SiC₃O₈ in C2, #5 by DFT (PBEsol) (remark: doubtful: the cell and its end members may not have kept one structure) => energy of mixing from SiO2 and CO2 in the P1 structure 19.31 meV/atom